crystal, space group, case, method, result
InSnSb, F-43m, on the lattice of InSnBi, PBEsol, electronic DOS in a window of about ±0.2 eV centered on the Fermi energy 0.411 states/eV per atom; mean carrier speed at the Fermi energy 6.341 10⁵ m/s
BaTiMnP2O, Pmmm, -, PBEsol, electronic DOS in a window of about ±0.2 eV centered on the Fermi energy 0.623 states/eV per atom; near-E_F spin polarization -3.27 %; Voigt–Reuss–Hill shear modulus 50.95 GPa; E_Hill 126.2 GPa; maximum local spin moment 2.448 μB; ν (Hill average) 0.238
tetragonal YAl2Ga2, "I4/mmm, #139", -, WC, electronic DOS in a window of about ±0.2 eV centered on the Fermi energy 0.550 states/eV per atom
orthorhombic Ag2CuMg, "Pmm2, #25", -, PBEsol+SOC, electronic DOS in a window of about ±0.2 eV centered on the Fermi energy 0.282 states/eV per atom; mean carrier speed at the Fermi energy 10.37 10⁵ m/s
cubic TiAgCu4, "F-43m, #216", -, r2SCAN, electronic DOS in a window of about ±0.2 eV centered on the Fermi energy 0.656 states/eV per atom; unscreened plasma energy averaged over polarisation directions 3.699 eV; ρ × λ (directional average) 10.44 10⁻¹⁶ Ω m²
hexagonal MnCuGa, "P6_3/mmc, #194", biaxially strained by +2.4% in the (11-20) plane, PBEsol, electronic DOS in a window of about ±0.2 eV centered on the Fermi energy 0.606 states/eV per atom; near-E_F spin polarization -34.68 %; maximum local spin moment 3.016 μB; E_strain 11.18 meV/atom; average in-plane stress (σ_xx + σ_yy)/2 (tensile > 0) 5.484 GPa
monoclinic AgAu2Al, "Cm, #8", using the MgAu2Al cell parameters, HISS+SOC, electronic DOS in a window of about ±0.2 eV centered on the Fermi energy 0.248 states/eV per atom; mean carrier speed at the Fermi energy 11.46 10⁵ m/s
tetragonal Mo2IrSi3, "P4/mmm, #123", -, BLYP, electronic DOS in a window of about ±0.2 eV centered on the Fermi energy 0.617 states/eV per atom
rhombohedral GeGa2Te4, "R-3m, #166", -, r2SCAN+SOC, electronic DOS in a window of about ±0.2 eV centered on the Fermi energy 0.319 states/eV per atom
trigonal Ta3Co2Cu, "P-3m1, #164", -, WC, electronic DOS in a window of about ±0.2 eV centered on the Fermi energy 0.798 states/eV per atom
Zn3Si, P63/mmc, -, PBEsol, electronic DOS in a window of about ±0.2 eV centered on the Fermi energy 0.364 states/eV per atom
rhombohedral Nb2GaC, "R3m, #160", -, HSE06, electronic DOS in a window of about ±0.2 eV centered on the Fermi energy 0.332 states/eV per atom; mean carrier speed at the Fermi energy 5.742 10⁵ m/s
tetragonal PbSiGe6, "I-4, #82", biaxially strained by +2% in the (001) plane, PBEsol, electronic DOS in a window of about ±0.2 eV centered on the Fermi energy 0.044 states/eV per atom; E_strain 6.213 meV/atom; average in-plane stress (σ_xx + σ_yy)/2 (tensile > 0) 1.955 GPa
hexagonal NbPtZn, "P-6m2, #187", -, PBEsol, electronic DOS in a window of about ±0.2 eV centered on the Fermi energy 0.408 states/eV per atom; mean carrier speed at the Fermi energy 5.835 10⁵ m/s; Voigt–Reuss–Hill shear modulus 98.24 GPa; E_Hill 255.6 GPa; elastic constant C11 386.9 GPa; elastic constant C12 168.7 GPa
CsCl-type VRu, -, +1.5% strain applied along the [111] axis, HISS, electronic DOS in a window of about ±0.2 eV centered on the Fermi energy 0.964 states/eV per atom; mean carrier speed at the Fermi energy 4.732 10⁵ m/s; E_strain -7.375 meV/atom; uniaxial stress σ (positive in tension) -2.291 GPa
Y2C electride, R-3m, -, LDA, electronic DOS in a window of about ±0.2 eV centered on the Fermi energy 0.939 states/eV per atom; mean carrier speed at the Fermi energy 2.348 10⁵ m/s
tetragonal Nb3Co4Cu, "I4/mmm, #139", -, r2SCAN, electronic DOS in a window of about ±0.2 eV centered on the Fermi energy 0.756 states/eV per atom
cubic TiIr2Al, "Fm-3m, #225", using the TiCo2Al cell parameters, SOGGA, electronic DOS in a window of about ±0.2 eV centered on the Fermi energy 1.054 states/eV per atom; mean carrier speed at the Fermi energy 2.533 10⁵ m/s
WNi2, Immm, -2% biaxial strain in the (001) plane, OFR2, electronic DOS in a window of about ±0.2 eV centered on the Fermi energy 0.584 states/eV per atom; mean carrier speed at the Fermi energy 4.149 10⁵ m/s
trigonal Y2ZrRh3, "P-3m1, #164", -, r2SCAN, electronic DOS in a window of about ±0.2 eV centered on the Fermi energy 0.594 states/eV per atom; unscreened plasma energy averaged over polarisation directions 4.595 eV; ω_p (basal plane) 4.684 eV; Drude ħω_p (c-axis component) 4.410 eV; ρ × λ (directional average) 13.71 10⁻¹⁶ Ω m²; resistivity–mean free path product in the basal plane 13.24 10⁻¹⁶ Ω m²
cubic ScIr2Ga, "Fm-3m, #225", biaxially strained by -2% in the (110) plane, PBEsol, electronic DOS in a window of about ±0.2 eV centered on the Fermi energy 0.105 states/eV per atom; E_strain 15.52 meV/atom; average in-plane stress (σ_xx + σ_yy)/2 (tensile > 0) -8.807 GPa
monoclinic NbAl, "P2_1/m, #11", using the VAl cell parameters, HSEsol, electronic DOS in a window of about ±0.2 eV centered on the Fermi energy 0.380 states/eV per atom; mean carrier speed at the Fermi energy 5.657 10⁵ m/s
cubic Sr3InO, "Pm-3m, #221", "+2% biaxial strain in (001), no Poisson relaxation", AM05, electronic DOS in a window of about ±0.2 eV centered on the Fermi energy 0.920 states/eV per atom; E_strain 4.972 meV/atom; average in-plane stress (σ_xx + σ_yy)/2 (tensile > 0) 1.503 GPa
tetragonal CaOsPtSi2, "I-4m2, #119", -, MS1, electronic DOS in a window of about ±0.2 eV centered on the Fermi energy 0.298 states/eV per atom
L12 HfPt3, "Pm-3m, #221", -, HSE06, electronic DOS in a window of about ±0.2 eV centered on the Fermi energy 0.048 states/eV per atom
orthorhombic Ru2CuAl3, "Cmmm, #65", at a pressure of 2.5 GPa, SOGGA, electronic DOS in a window of about ±0.2 eV centered on the Fermi energy 0.312 states/eV per atom
WAl, P63/mmc, -, WC, electronic DOS in a window of about ±0.2 eV centered on the Fermi energy 0.591 states/eV per atom; mean carrier speed at the Fermi energy 6.306 10⁵ m/s
tetragonal Mn2PtGe, "P4/mmm, #123", -2.4% strain applied along the [100] axis, PBEsol, electronic DOS in a window of about ±0.2 eV centered on the Fermi energy 0.736 states/eV per atom; mean carrier speed at the Fermi energy 2.723 10⁵ m/s; near-E_F spin polarization -8.09 %; maximum local spin moment 2.570 μB; E_strain 3.321 meV/atom; uniaxial stress σ (positive in tension) -3.423 GPa
trigonal TiTa3C2P2, "P3m1, #156", using the TiV3C2P2 cell parameters, r2SCAN, electronic DOS in a window of about ±0.2 eV centered on the Fermi energy 0.225 states/eV per atom
PdCu4, I4/m, +0.75% uniaxial strain along [001], PBEsol, electronic DOS in a window of about ±0.2 eV centered on the Fermi energy 0.325 states/eV per atom; E_strain 0.181 meV/atom; uniaxial stress σ (positive in tension) 0.612 GPa
tetragonal Ti3RhPt2, "P4/mmm, #123", -, PBEsol+SOC, electronic DOS in a window of about ±0.2 eV centered on the Fermi energy 1.086 states/eV per atom
YCo3B2, P6/mmm, -, HSE06, electronic DOS in a window of about ±0.2 eV centered on the Fermi energy 0.302 states/eV per atom